compound; system; method; remark; result
Si3Ge:Bi (P-4m2, [Bi] = 1.9×10²⁰ cm⁻³, 1.56% of Ge sites); chemically ordered alloy, periodic neutral impurities, r2SCAN lattice of the undoped host, spin-orbit coupling neglected; LAK on r²SCAN geometries; the same calculation in HSE06 missed its lab check; "cc component of the optical mass tensor for undoped host bands rigidly filled to the same electron density 0.315 m_0; m*_opt ⊥ c (undoped host, rigid bands, same n) 0.557 m_0"
α-Ga2O3 (R-3c) doped with Ce on 6.25% of the Ga sites (2.6×10²¹ cm⁻³); periodic dopants in the neutral charge state, lattice vectors of the r2SCAN-relaxed undoped host, spin-orbit effects omitted; r²SCAN; "the same calculation in HSE06 missed its lab check; dopant states pin the Fermi level, so the carrier count is an estimate"; "cc component of the optical mass tensor for undoped host bands rigidly filled to the same electron density 0.323 m_0; m*_opt ⊥ c (undoped host, rigid bands, same n) 0.312 m_0"
hexagonal ZnO (P63mc) in which P substitutes for 1.39% of the Zn (dopant concentration 5.9×10²⁰ cm⁻³); ordered doping, neutral 3m-symmetry centers, lattice parameters constrained to undoped r2SCAN values, excluding spin-orbit coupling; TASK on r²SCAN geometries; the same calculation in HSE06 missed its lab check; "cc component of the optical mass tensor for undoped host bands rigidly filled to the same electron density 0.491 m_0; m*_opt ⊥ c (undoped host, rigid bands, same n) 0.513 m_0"
InAlP2:Te (space group P-4m2) with Te substituting 6.25% of P, [Te_P] = 1.4×10²¹ cm⁻³; chemically ordered alloy, periodic neutral impurities, r2SCAN lattice of the undoped host, spin-orbit coupling neglected; LAK on r²SCAN geometries; the same calculation in HSE06 missed its lab check; "cc component of the optical mass tensor for undoped host bands rigidly filled to the same electron density 0.409 m_0; m*_opt ⊥ c (undoped host, rigid bands, same n) 0.542 m_0"
ZnO (hexagonal, P63mc) with 6.25% V occupancy on the Zn site (2.6×10²¹ cm⁻³); periodic dopants in the neutral charge state, lattice vectors of the r2SCAN-relaxed undoped host, spin-orbit effects omitted; r²SCAN; the same calculation in HSE06 missed its lab check; "cc component of the optical mass tensor for undoped host bands rigidly filled to the same electron density 0.570 m_0; m*_opt ⊥ c (undoped host, rigid bands, same n) 0.592 m_0"
wurtzite CdSe (P63mc) with Al on 1.39% of the Cd sites (2.4×10²⁰ cm⁻³); periodic array of neutral dopants, at the undoped r2SCAN+rVV10 lattice, no spin-orbit coupling; LAK on r²SCAN geometries; the same calculation in HSE06 missed its lab check; "cc component of the optical mass tensor for undoped host bands rigidly filled to the same electron density 0.252 m_0; m*_opt ⊥ c (undoped host, rigid bands, same n) 0.278 m_0"
P42/mnm SnO2 containing 5.7×10²⁰ I atoms/cm³ in place of 1.04% of the O atoms; periodic neutral dopants, r2SCAN lattice of the undoped material, dopant site symmetry m, SOC not included; r²SCAN; "the same calculation in HSE06 missed its lab check; another form is close in energy, and other methods may prefer it"; "cc component of the optical mass tensor for undoped host bands rigidly filled to the same electron density 0.303 m_0; m*_opt ⊥ c (undoped host, rigid bands, same n) 0.369 m_0"
InAlP2:Zn (P-4m2, [Zn] = 3.4×10²⁰ cm⁻³, 3.12% of In sites); chemically ordered alloy, periodic neutral impurities, r2SCAN lattice of the undoped host, spin-orbit coupling neglected; r²SCAN; the same calculation in HSE06 missed its lab check; "optical (conductivity) effective mass of holes in the c direction (undoped host, RBA, same carrier density) 0.715 m_0; conductivity effective mass perpendicular to c for the undoped host with rigid bands at the same hole concentration 0.541 m_0"
2H-WSe2 (P63/mmc) with Br on 6.25% of the Se sites (2.0×10²¹ cm⁻³); bulk layered crystal, periodic array of neutral dopants, at the undoped r2SCAN+rVV10 lattice, no spin-orbit coupling; TASK on r²SCAN+rVV10 geometries; the same calculation in HSE06 missed its lab check; "cc component of the optical mass tensor for undoped host bands rigidly filled to the same electron density 0.894 m_0; m*_opt ⊥ c (undoped host, rigid bands, same n) 0.561 m_0"
R3m phase of InGaZnO4 with lanthanum impurities occupying 6.25% of the zinc lattice sites (7.7×10²⁰ per cm³); ordered uncharged dopants in a crystal with separate gallium and zinc layers, r2SCAN-optimized lattice of the undoped material, spin-orbit effects ignored; r²SCAN; the same calculation in HSE06 missed its lab check; "cc component of the optical mass tensor for undoped host bands rigidly filled to the same electron density 0.395 m_0; m*_opt ⊥ c (undoped host, rigid bands, same n) 0.389 m_0"
InN (P63mc) with Sn on 1.39% of the In sites (4.5×10²⁰ cm⁻³); periodic array of neutral dopants, at the undoped r2SCAN lattice, no spin-orbit coupling; LAK on r²SCAN geometries; the same calculation in HSE06 missed its lab check; "cc component of the optical mass tensor for undoped host bands rigidly filled to the same electron density 0.307 m_0; m*_opt ⊥ c (undoped host, rigid bands, same n) 0.334 m_0"
InAlP2 (P-4m2) with C on 1.56% of the P sites (3.4×10²⁰ cm⁻³); ordered alloy, periodic array of neutral dopants, at the undoped r2SCAN lattice, no spin-orbit coupling; TASK on r²SCAN geometries; the same calculation in HSE06 missed its lab check; "optical (conductivity) effective mass of holes in the c direction (undoped host, RBA, same carrier density) 0.680 m_0; conductivity effective mass perpendicular to c for the undoped host with rigid bands at the same hole concentration 0.540 m_0"